Computed values

* Sr3MgO4 (Amm2): HSE06 computed direct band gap 3.81 eV
* MgAs2O6 (P-31m): HSE06 computed direct band gap 5.62 eV, crystallographic density D_x 5.02 g cm⁻³, E_compound − E_competing phases -38 meV/atom